Computed values

## a-GeSe, reaction Ge-Se + NH3 → Ge-NH2 + H-Se of one molecule with one Ge-Se bond, for one 2.51 Å bond taken because it yields a low product, in the glass alone before the molecule comes, the attacked Ge being bonded to 3 Se and the leaving Se to 2 Ge at an angle of 101° to that bond
r²SCAN+rVV10 results
remark: a learned potential made the glass
Bader charge of the attacked Ge: 0.70 e
Bader charge of the leaving Se: -0.64 e

## a-GeSe2, reaction Ge-Se + H2O → Ge-OH + H-Se of one molecule with one Ge-Se bond, at one 2.4 Å bond picked for a low product, with the attacked Ge bonded to 4 Se, and the leaving Se to 1 Se and 1 Ge at an angle of 108° to the bond, at the transition state
r²SCAN+rVV10 results
remark: a learned potential made the glass; a higher saddle may lie on the way
Bader charge of the attacked Ge: 1.15 e
Bader charge of the leaving Se: -0.31 e
Bader charge of the molecule's O: -1.26 e
Bader charge of the transferred H: 0.61 e

## a-GeO2, reaction Ge-O + CH3OH → Ge-OCH3 + H-O of one molecule with one Ge-O bond, one 1.74 Å bond taken as typical, in a 126° Ge–O–Ge linkage with 4 O on the attacked Ge and 2 Ge on the leaving-group O, once the product has formed
r²SCAN+rVV10 results
remark: a learned potential made the glass
Bader charge of the attacked Ge: 2.50 e
Bader charge of the leaving O: -1.25 e
Bader charge of the molecule's O: -1.19 e
Bader charge of the transferred H: 0.65 e

## a-GeS2, reaction Ge-S + NH3 → Ge-NH2 + H-S of one molecule with one Ge-S bond, one 2.23 Å bond taken as typical, in a 109° Ge–S–Ge linkage with 4 S on the attacked Ge and 2 Ge on the leaving-group S, on reaching the transition state
r²SCAN+rVV10 results
remark: a learned potential made the glass; a higher saddle may lie on the way
Bader charge of the attacked Ge: 1.58 e
Bader charge of the leaving S: -0.40 e
Bader charge of the molecule's N: -1.30 e
Bader charge of the transferred H: 0.11 e